DFT results

Crystal	Symmetry	Method	Remark	Result
Na2PdSe2	Cmc21	r2SCAN	signs depend on the cell's orientation	piezoelectric stress coefficient (e15) -0.11 C/m²; piezoelectric stress coefficient (e24) -0.07 C/m²; piezoelectric stress coefficient (e31) 0.02 C/m²; piezoelectric stress coefficient (e32) 0.08 C/m²; piezoelectric stress coefficient (e33) -0.02 C/m²
NbOBr2 (niobium oxide dibromide)	C2	r2SCAN+rVV10 and r2SCAN	signs depend on the cell's orientation	piezoelectric stress coefficient (e34) -0.12 C/m²; piezoelectric stress coefficient (e36) 0.03 C/m²
Ag3P11	Cm	r2SCAN	signs depend on the cell's orientation	piezoelectric stress coefficient (e31) -0.18 C/m²; piezoelectric stress coefficient (e32) 0.05 C/m²; piezoelectric stress coefficient (e33) -0.06 C/m²; piezoelectric stress coefficient (e35) 0.04 C/m²
Bi2FeTiO6	P1	r2SCAN+U and HSE06	signs depend on the cell's orientation	piezoelectric stress coefficient (e31) 2.99 C/m²; piezoelectric stress coefficient (e32) 2.34 C/m²; piezoelectric stress coefficient (e33) 2.81 C/m²; piezoelectric stress coefficient (e34) -0.17 C/m²; piezoelectric stress coefficient (e35) -0.12 C/m²; piezoelectric stress coefficient (e36) -0.12 C/m²
Ca2Ga2O5	Ima2	r2SCAN	signs depend on the cell's orientation	piezoelectric stress coefficient (e15) -0.34 C/m²; piezoelectric stress coefficient (e24) -0.02 C/m²; piezoelectric stress coefficient (e31) -0.68 C/m²; piezoelectric stress coefficient (e32) -0.32 C/m²; piezoelectric stress coefficient (e33) 0.91 C/m²
Ti2V2O7	P1	r2SCAN+U and HSE06	signs depend on the cell's orientation	piezoelectric stress coefficient (e21) -0.11 C/m²; piezoelectric stress coefficient (e22) -0.03 C/m²; piezoelectric stress coefficient (e23) -0.22 C/m²; piezoelectric stress coefficient (e24) -0.13 C/m²; piezoelectric stress coefficient (e25) 0.16 C/m²; piezoelectric stress coefficient (e26) 0.17 C/m²
GaAsO4 (gallium arsenate)	C2221	r2SCAN	signs depend on the cell's orientation	piezoelectric stress coefficient (e14) -0.22 C/m²; piezoelectric stress coefficient (e25) -0.20 C/m²; piezoelectric stress coefficient (e36) -0.03 C/m²
GeSiON2	P21	r2SCAN	signs depend on the cell's orientation	piezoelectric stress coefficient (e34) -0.15 C/m²; piezoelectric stress coefficient (e36) 0.05 C/m²